Relaxed structures from a DFT study of interstitial Cl at the 1/2⟨110⟩ 60° dislocation in Au (Fm-3m)

They can include metastable forms and reference structures, such as a clean host or a free molecule. Learned potentials proposed many of the starting structures, and made any amorphous part.

The defect in the dipole's cell (Au630Cl), relaxed in PBEsol with the first 426 atoms held:
631
Lattice="43.9403 0 -0.7218 1.2405 28.2963 0.7132 0 0 8.6613" pbc="T T T"
Au 25.762 1.048 -0.359
Au 20.598 1.246 -0.286
Au 27.482 3.318 -0.309
Au 22.343 3.484 -0.265
Au 42.462 10.467 -0.264
Au 29.203 5.614 -0.243
Au 34.266 5.583 -0.192
Au 24.117 5.735 -0.234
Au 30.933 7.942 -0.177
Au 25.957 8.037 -0.189
Au 40.888 8.031 -0.162
Au 37.557 10.347 -0.157
Au 39.33 5.637 -0.109
Au 35.922 7.942 -0.146
Au 32.637 10.303 -0.128
Au 27.719 10.375 -0.126
Au 29.42 12.727 -0.066
Au 24.541 12.894 -0.036
Au 26.217 15.231 0.034
Au 21.354 15.452 0.074
Au 27.898 17.572 0.098
Au 23.052 17.79 0.144
Au 24.841 20.127 0.2
Au 19.93 20.302 0.224
Au 26.924 22.434 0.218
Au 3.418 10.666 0.269
Au 21.758 22.606 0.272
Au 23.527 24.86 0.304
Au 25.272 27.098 0.326
Au 1.867 8.208 0.388
Au 20.11 27.293 0.397
Au 0.494 5.775 0.713
Au 4.097 3.591 0.917
Au 23.183 1.144 1.118
Au 7.662 1.351 1.085
Au 30.035 3.273 1.136
Au 18.012 1.334 1.193
Au 12.848 1.4 1.218
Au 24.919 3.391 1.15
Au 19.751 3.582 1.217
Au 31.735 5.588 1.218
Au 26.666 5.664 1.198
Au 21.545 5.822 1.233
Au 5.761 5.899 1.224
Au 43.357 8.107 1.224
Au 40.011 10.398 1.245
Au 9.334 3.659 1.262
Au 14.542 3.7 1.284
Au 16.305 5.97 1.303
Au 33.429 7.931 1.283
Au 28.44 7.978 1.257
Au 38.409 7.977 1.301
Au 23.492 8.119 1.263
Au 18.646 8.322 1.307
Au 30.175 10.324 1.317
Au 35.1 10.313 1.308
Au 25.274 10.454 1.323
Au 41.872 5.698 1.374
Au 11.007 5.981 1.366
Au 9.122 8.33 1.445
Au 13.89 8.419 1.369
Au 20.42 10.669 1.357
Au 15.572 10.831 1.417
Au 31.869 12.694 1.362
Au 26.977 12.796 1.392
Au 22.11 13.006 1.426
Au 10.721 10.801 1.496
Au 12.356 13.234 1.533
Au 17.24 13.196 1.471
Au 28.654 15.142 1.455
Au 23.786 15.341 1.499
Au 18.917 15.545 1.533
Au 5.866 10.718 1.619
Au 7.485 13.149 1.627
Au 9.132 15.587 1.625
Au 14.023 15.634 1.564
Au 25.477 17.678 1.568
Au 20.619 17.889 1.6
Au 10.79 18.008 1.618
Au 15.715 18.008 1.606
Au 27.253 20.022 1.619
Au 7.477 20.34 1.625
Au 12.456 20.394 1.639
Au 9.081 22.722 1.625
Au 7.237 27.334 1.633
Au 4.296 8.295 1.67
Au 4.246 15.476 1.737
Au 5.88 17.917 1.686
Au 22.399 20.224 1.661
Au 17.445 20.357 1.665
Au 24.326 22.521 1.693
Au 14.144 22.739 1.703
Au 19.211 22.674 1.725
Au 26.117 24.762 1.71
Au 10.732 25.063 1.705
Au 27.858 27.006 1.732
Au 0.971 10.565 1.813
Au 2.598 13.026 1.765
Au 20.953 24.951 1.775
Au 15.841 25.058 1.786
Au 22.688 27.201 1.808
Au 12.407 27.382 1.825
Au 17.54 27.356 1.858
Au 1.488 3.501 2.22
Au 3.093 5.848 2.314
Au 5.052 1.319 2.366
Au 25.762 1.048 2.528
Au 20.598 1.246 2.601
Au 10.262 1.38 2.627
Au 27.482 3.318 2.578
Au 22.343 3.484 2.622
Au 6.723 3.623 2.591
Au 29.203 5.614 2.644
Au 42.462 10.467 2.623
Au 15.429 1.388 2.66
Au 11.938 3.695 2.737
Au 17.148 3.66 2.698
Au 34.266 5.583 2.695
Au 24.117 5.735 2.653
Au 18.942 5.908 2.709
Au 30.933 7.942 2.711
Au 35.922 7.942 2.741
Au 25.957 8.037 2.698
Au 40.888 8.031 2.725
Au 21.054 8.219 2.725
Au 37.557 10.347 2.73
Au 39.33 5.637 2.779
Au 8.383 5.939 2.796
Au 13.651 5.997 2.784
Au 11.514 8.386 2.846
Au 16.263 8.397 2.781
Au 32.637 10.303 2.759
Au 27.719 10.375 2.761
Au 22.843 10.556 2.78
Au 17.998 10.77 2.828
Au 29.42 12.727 2.821
Au 13.146 10.839 2.897
Au 24.541 12.894 2.851
Au 19.678 13.114 2.891
Au 14.798 13.238 2.943
Au 26.217 15.231 2.922
Au 6.713 8.3 2.967
Au 8.297 10.752 2.992
Au 9.92 13.196 3.019
Au 21.354 15.452 2.961
Au 11.576 15.624 3.033
Au 16.472 15.608 2.99
Au 27.898 17.572 2.985
Au 23.052 17.79 3.031
Au 18.173 17.963 3.049
Au 6.548 22.679 3.028
Au 5.044 13.1 3.134
Au 6.69 15.538 3.118
Au 8.333 17.971 3.086
Au 13.252 18.023 3.052
Au 24.841 20.127 3.087
Au 19.93 20.302 3.111
Au 9.963 20.378 3.069
Au 14.952 20.387 3.098
Au 26.924 22.434 3.105
Au 11.613 22.74 3.112
Au 8.168 25.039 3.072
Au 3.418 10.666 3.156
Au 21.758 22.606 3.159
Au 16.676 22.719 3.165
Au 23.527 24.86 3.191
Au 18.393 25.019 3.232
Au 13.289 25.069 3.204
Au 25.272 27.098 3.213
Au 9.827 27.364 3.191
Au 1.867 8.208 3.275
Au 20.11 27.293 3.284
Au 14.975 27.384 3.3
Au 0.494 5.775 3.6
Au 4.097 3.591 3.804
Au 23.183 1.144 4.005
Au 7.662 1.351 3.972
Au 30.035 3.273 4.023
Au 24.919 3.391 4.037
Au 18.012 1.334 4.08
Au 12.848 1.4 4.105
Au 19.751 3.582 4.104
Au 9.334 3.659 4.149
Au 31.735 5.588 4.105
Au 26.666 5.664 4.085
Au 21.545 5.822 4.12
Au 5.761 5.899 4.111
Au 28.44 7.978 4.144
Au 43.357 8.107 4.111
Au 40.011 10.398 4.132
Au 14.542 3.7 4.171
Au 16.305 5.97 4.191
Au 33.429 7.931 4.17
Au 38.409 7.977 4.188
Au 23.492 8.119 4.15
Au 18.646 8.322 4.194
Au 30.175 10.324 4.204
Au 35.1 10.313 4.195
Au 25.274 10.454 4.21
Au 20.42 10.669 4.245
Au 31.869 12.694 4.249
Au 41.872 5.698 4.261
Au 11.007 5.981 4.253
Au 9.122 8.33 4.332
Au 13.89 8.419 4.257
Au 15.572 10.831 4.304
Au 26.977 12.796 4.279
Au 22.11 13.006 4.313
Au 28.654 15.142 4.342
Au 10.721 10.801 4.383
Au 12.356 13.234 4.42
Au 17.24 13.196 4.358
Au 23.786 15.341 4.386
Au 18.917 15.545 4.42
Au 5.866 10.718 4.506
Au 7.485 13.149 4.514
Au 9.132 15.587 4.512
Au 14.023 15.634 4.451
Au 25.477 17.678 4.455
Au 20.619 17.889 4.487
Au 10.79 18.008 4.505
Au 15.715 18.008 4.493
Au 27.253 20.022 4.506
Au 22.399 20.224 4.548
Au 7.477 20.34 4.512
Au 12.456 20.394 4.526
Au 9.081 22.722 4.512
Au 7.237 27.334 4.52
Au 4.296 8.295 4.557
Au 4.246 15.476 4.624
Au 5.88 17.917 4.573
Au 17.445 20.357 4.552
Au 24.326 22.521 4.58
Au 14.144 22.739 4.59
Au 19.211 22.674 4.612
Au 26.117 24.762 4.597
Au 10.732 25.063 4.592
Au 27.858 27.006 4.62
Au 0.971 10.565 4.7
Au 2.598 13.026 4.652
Au 20.953 24.951 4.662
Au 15.841 25.058 4.673
Au 22.688 27.201 4.695
Au 12.407 27.382 4.712
Au 17.54 27.356 4.746
Au 1.488 3.501 5.107
Au 3.093 5.848 5.201
Au 5.052 1.319 5.253
Au 25.762 1.048 5.415
Au 20.598 1.246 5.488
Au 10.262 1.38 5.514
Au 15.429 1.388 5.547
Au 27.482 3.318 5.465
Au 22.343 3.484 5.51
Au 6.723 3.623 5.478
Au 29.203 5.614 5.531
Au 24.117 5.735 5.54
Au 42.462 10.467 5.51
Au 11.938 3.695 5.624
Au 17.148 3.66 5.586
Au 34.266 5.583 5.582
Au 18.942 5.908 5.596
Au 30.933 7.942 5.598
Au 35.922 7.942 5.628
Au 25.957 8.037 5.586
Au 40.888 8.031 5.612
Au 21.054 8.219 5.612
Au 32.637 10.303 5.647
Au 37.557 10.347 5.617
Au 27.719 10.375 5.648
Au 39.33 5.637 5.666
Au 8.383 5.94 5.683
Au 13.651 5.997 5.671
Au 11.514 8.386 5.733
Au 16.263 8.397 5.668
Au 22.843 10.556 5.667
Au 17.998 10.77 5.715
Au 29.42 12.727 5.709
Au 24.541 12.894 5.738
Au 13.145 10.839 5.784
Au 19.678 13.114 5.778
Au 14.798 13.238 5.83
Au 26.217 15.231 5.809
Au 21.354 15.452 5.848
Au 6.713 8.3 5.855
Au 8.297 10.752 5.879
Au 9.92 13.196 5.906
Au 11.576 15.624 5.92
Au 16.472 15.608 5.877
Au 27.898 17.572 5.872
Au 23.052 17.79 5.918
Au 13.252 18.023 5.939
Au 18.173 17.963 5.936
Au 6.548 22.679 5.916
Au 3.418 10.666 6.043
Au 5.044 13.1 6.021
Au 6.69 15.538 6.005
Au 8.333 17.971 5.973
Au 24.841 20.127 5.974
Au 19.93 20.302 5.998
Au 9.963 20.378 5.956
Au 14.952 20.387 5.985
Au 26.924 22.434 5.992
Au 21.758 22.606 6.046
Au 11.613 22.74 5.999
Au 8.168 25.039 5.959
Au 16.676 22.719 6.052
Au 23.527 24.86 6.078
Au 18.393 25.019 6.119
Au 13.289 25.069 6.091
Au 25.272 27.098 6.1
Au 9.827 27.364 6.078
Au 1.867 8.208 6.162
Au 20.11 27.293 6.171
Au 14.975 27.384 6.187
Au 0.494 5.775 6.487
Au 4.097 3.591 6.692
Au 23.183 1.144 6.893
Au 7.662 1.351 6.859
Au 30.035 3.273 6.91
Au 24.919 3.391 6.925
Au 18.012 1.334 6.968
Au 12.848 1.4 6.992
Au 19.751 3.582 6.991
Au 9.334 3.659 7.037
Au 31.735 5.588 6.992
Au 26.666 5.664 6.973
Au 21.545 5.822 7.007
Au 5.761 5.899 6.998
Au 28.44 7.978 7.031
Au 23.492 8.119 7.038
Au 43.357 8.107 6.999
Au 40.011 10.398 7.019
Au 14.542 3.7 7.058
Au 41.872 5.698 7.149
Au 11.007 5.981 7.14
Au 16.305 5.97 7.078
Au 33.429 7.931 7.057
Au 38.409 7.977 7.075
Au 18.646 8.322 7.081
Au 13.89 8.419 7.144
Au 30.175 10.324 7.091
Au 35.1 10.313 7.083
Au 25.274 10.454 7.098
Au 20.42 10.669 7.131
Au 31.869 12.694 7.136
Au 9.122 8.33 7.219
Au 15.572 10.831 7.191
Au 26.977 12.796 7.167
Au 22.11 13.006 7.2
Au 17.24 13.196 7.245
Au 28.654 15.142 7.23
Au 10.721 10.801 7.27
Au 12.356 13.234 7.307
Au 23.786 15.341 7.274
Au 18.917 15.545 7.307
Au 14.023 15.634 7.338
Au 25.477 17.678 7.343
Au 4.296 8.295 7.444
Au 5.866 10.718 7.393
Au 7.485 13.149 7.402
Au 9.132 15.587 7.399
Au 20.619 17.889 7.374
Au 10.79 18.008 7.392
Au 15.715 18.008 7.38
Au 27.253 20.022 7.394
Au 22.399 20.224 7.435
Au 7.477 20.34 7.399
Au 12.456 20.394 7.413
Au 17.445 20.357 7.439
Au 9.081 22.722 7.399
Au 7.237 27.334 7.407
Au 2.598 13.026 7.539
Au 4.246 15.476 7.511
Au 5.88 17.917 7.461
Au 24.326 22.521 7.468
Au 14.144 22.739 7.477
Au 19.211 22.674 7.499
Au 26.117 24.762 7.485
Au 20.953 24.951 7.549
Au 10.732 25.063 7.479
Au 27.858 27.006 7.507
Au 0.971 10.565 7.586
Au 15.841 25.058 7.56
Au 22.688 27.201 7.582
Au 12.407 27.382 7.599
Au 17.54 27.356 7.633
Au 1.488 3.502 7.994
Au 5.052 1.319 8.14
Au 3.093 5.848 8.088
Au 10.262 1.38 8.401
Au 15.429 1.388 8.434
Au 6.723 3.623 8.365
Au 11.938 3.695 8.511
Au 17.148 3.66 8.472
Au 18.942 5.908 8.483
Au 21.054 8.219 8.499
Au 8.383 5.939 8.569
Au 13.651 5.997 8.558
Au 11.514 8.386 8.62
Au 16.263 8.397 8.555
Au 22.843 10.556 8.554
Au 17.998 10.77 8.602
Au 6.713 8.3 8.741
Au 13.146 10.839 8.671
Au 19.678 13.114 8.665
Au 14.798 13.238 8.717
Au 8.297 10.752 8.766
Au 9.92 13.196 8.793
Au 11.576 15.624 8.807
Au 16.472 15.608 8.764
Au 13.252 18.023 8.826
Au 18.173 17.963 8.823
Au 9.963 20.378 8.843
Au 6.548 22.679 8.802
Au 8.168 25.039 8.846
Au 5.044 13.1 8.908
Au 6.69 15.538 8.892
Au 8.333 17.971 8.86
Au 14.952 20.387 8.872
Au 11.613 22.74 8.886
Au 16.676 22.719 8.939
Au 18.393 25.019 9.006
Au 13.289 25.069 8.977
Au 9.827 27.364 8.965
Au 14.975 27.384 9.074
Au 30.909 0.964 -0.393
Au 36.058 0.987 -0.312
Au 32.591 3.265 -0.295
Au 44.1 12.92 -0.324
Au 37.713 3.293 -0.164
Au 39.212 12.753 -0.187
Au 40.867 15.177 -0.213
Au 42.496 17.636 -0.233
Au 41.231 1.069 -0.075
Au 34.315 12.679 -0.104
Au 35.977 15.063 -0.092
Au 37.621 17.448 -0.084
Au 39.275 19.789 -0.091
Au 42.846 3.421 -0.026
Au 31.089 15.085 -0.015
Au 32.759 17.446 0.021
Au 34.482 19.825 0.045
Au 29.666 19.91 0.136
Au 31.732 22.29 0.142
Au 36.554 22.268 0.08
Cl 39.208 22.359 0.068
Au 28.723 24.719 0.234
Au 33.919 24.68 0.16
Au 39.171 24.842 0.24
Au 35.632 26.977 0.242
Au 30.454 26.985 0.258
Au 40.868 27.032 0.509
Au 44.43 24.84 0.72
Au 2.46 1.251 0.803
Au 43.007 22.453 0.985
Au 28.328 0.989 1.059
Au 33.485 0.961 1.067
Au 35.152 3.272 1.2
Au 41.66 12.821 1.192
Au 43.307 15.28 1.16
Au 41.658 19.998 1.249
Au 38.652 1.008 1.263
Au 36.8 5.603 1.295
Au 36.763 12.703 1.308
Au 38.424 15.104 1.301
Au 40.074 17.512 1.309
Au 43.811 1.162 1.448
Au 40.277 3.344 1.355
Au 33.531 15.056 1.395
Au 35.19 17.432 1.421
Au 36.878 19.841 1.427
Au 30.329 17.491 1.508
Au 32.078 19.857 1.537
Au 34.111 22.262 1.531
Au 2.076 27.199 1.467
Au 29.345 22.35 1.63
Au 4.091 22.621 1.627
Au 31.314 24.681 1.638
Au 36.553 24.692 1.578
Au 5.62 25.005 1.558
Au 33.048 26.962 1.68
Au 2.579 20.186 1.772
Au 38.226 27.02 1.781
Au 0.993 17.738 1.852
Au 41.815 24.789 1.97
Au 43.44 27.109 2.108
Au 30.908 0.963 2.493
Au 40.711 22.34 2.538
Au 36.059 0.974 2.579
Au 32.589 3.267 2.59
Au 44.101 12.917 2.56
Au 44.063 20.115 2.592
Au 37.715 3.286 2.728
Au 39.213 12.754 2.704
Au 40.872 15.173 2.678
Au 42.506 17.635 2.663
Au 41.225 1.07 2.815
Au 34.315 12.68 2.785
Au 35.981 15.073 2.797
Au 37.637 17.49 2.806
Au 39.25 19.949 2.782
Au 42.843 3.422 2.864
Au 31.09 15.086 2.872
Au 32.762 17.451 2.91
Au 34.483 19.844 2.937
Au 36.471 22.261 2.874
Au 29.67 19.911 3.024
Au 31.753 22.295 3.035
Au 33.917 24.659 3.044
Au 3.06 24.934 2.957
Au 4.659 27.284 2.981
Au 5.023 20.266 3.126
Au 1.573 22.547 3.107
Au 28.72 24.719 3.121
Au 39.167 24.715 3.095
Au 30.453 26.983 3.143
Au 35.634 26.956 3.133
Au 3.437 17.83 3.206
Au 1.806 15.381 3.252
Au 40.828 27.031 3.411
Au 44.418 24.855 3.616
Au 2.461 1.252 3.691
Au 28.327 0.989 3.946
Au 33.477 0.965 3.949
Au 43.313 15.266 4.047
Au 43.066 22.446 3.96
Au 35.149 3.273 4.082
Au 41.66 12.824 4.082
Au 38.641 0.98 4.161
Au 40.27 3.334 4.245
Au 36.8 5.604 4.181
Au 36.764 12.71 4.195
Au 38.426 15.124 4.185
Au 40.073 17.552 4.174
Au 41.629 20.034 4.164
Au 43.798 1.156 4.335
Au 33.535 15.064 4.281
Au 35.202 17.455 4.302
Au 36.886 19.895 4.329
Au 38.681 22.317 4.333
Au 30.329 17.491 4.394
Au 32.079 19.861 4.426
Au 5.619 25.002 4.445
Au 2.075 27.201 4.356
Au 34.142 22.268 4.453
Au 29.357 22.352 4.516
Au 4.071 22.623 4.492
Au 36.538 24.641 4.461
Au 31.304 24.681 4.528
Au 2.572 20.19 4.641
Au 33.044 26.957 4.561
Au 1 17.737 4.73
Au 38.212 26.971 4.659
Au 41.772 24.765 4.861
Au 43.408 27.098 4.996
Au 30.906 0.964 5.379
Au 36.047 0.985 5.457
Au 32.588 3.267 5.478
Au 44.101 12.916 5.452
Au 42.508 17.633 5.528
Au 44.081 20.077 5.461
Au 37.712 3.288 5.61
Au 39.212 12.758 5.588
Au 40.872 15.18 5.562
Au 41.207 1.045 5.705
Au 42.838 3.415 5.749
Au 34.315 12.681 5.67
Au 35.98 15.077 5.68
Au 37.638 17.498 5.683
Au 39.267 19.962 5.728
Au 31.09 15.085 5.758
Au 32.762 17.45 5.793
Au 34.485 19.842 5.823
Au 3.071 24.942 5.843
Au 29.669 19.91 5.91
Au 31.757 22.296 5.931
Au 36.534 22.285 5.939
Au 40.777 22.403 5.937
Au 33.91 24.665 5.932
Au 4.661 27.287 5.868
Au 5.017 20.271 6.01
Au 1.618 22.542 5.974
Au 39.099 24.64 6.018
Au 28.721 24.72 6.01
Au 30.453 26.984 6.031
Au 35.623 26.962 6.001
Au 1.807 15.381 6.14
Au 3.436 17.834 6.094
Au 40.798 26.967 6.318
Au 44.437 24.857 6.493
Au 2.458 1.252 6.577
Au 28.328 0.989 6.833
Au 33.481 0.965 6.836
Au 43.308 15.28 6.936
Au 43.239 22.394 6.885
Au 38.641 0.995 7.037
Au 35.148 3.276 6.972
Au 41.659 12.822 6.969
Au 40.079 17.528 7.038
Au 40.272 3.339 7.127
Au 36.8 5.605 7.067
Au 36.763 12.706 7.079
Au 38.423 15.116 7.068
Au 41.67 20.008 7.063
Au 43.801 1.153 7.22
Au 33.531 15.056 7.167
Au 35.19 17.433 7.186
Au 36.881 19.85 7.216
Au 2.071 27.205 7.24
Au 30.328 17.491 7.281
Au 32.077 19.855 7.312
Au 34.144 22.268 7.343
Au 5.624 25.002 7.333
Au 29.341 22.349 7.398
Au 4.074 22.623 7.378
Au 31.313 24.685 7.416
Au 36.522 24.692 7.372
Au 33.046 26.965 7.448
Au 2.573 20.188 7.533
Au 38.193 27.012 7.516
Au 0.996 17.735 7.622
Au 41.781 24.629 7.741
Au 43.411 27.074 7.88
Au 44.091 20.082 8.38
Au 3.072 24.945 8.728
Au 4.662 27.288 8.754
Au 5.019 20.27 8.898
Au 1.669 22.532 8.927
Au 1.806 15.382 9.027
Au 3.435 17.834 8.981
